Calculated properties

monoclinic ScBr2Cl (C2/m); rVV10; mh* (harmonic average over directions): 1.105 mₑ; Hill shear modulus: 8.02 GPa; isotropic Young's modulus in the Voigt–Reuss–Hill (VRH) scheme: 20.60 GPa; frequency of the highest optical mode at Γ in the computed cell: 309.9 cm-1; ν_VRH: 0.285
rhombohedral La2FeSn (R3m); LDA (VWN) (remark: not the ground state); total magnetic moment per atom: 0.3 μB/atom